Simulation summary

Crystal & Case & Functional & Remark & per-cell infrared absorption intensity for light polarized normal to the surface [km/mol] \\
\hline
SiO₂(101) (α-cristobalite, 4.9 single silanols/nm²) & band of the antisymmetric Ru-C stretch of C bonded to O and Ru (mixed with the torsion of OH bonded to Si; one mode per cell) at the reacting site after the step Ru(chd)(CO)3 → Ru(chd)(CO)2* + CO (chd = 1,3-cyclohexadiene), lateral cell size 1.6 nm² & rev-vdW-DF2 & not checked against measurements; the product may have lower forms & 1.9 \\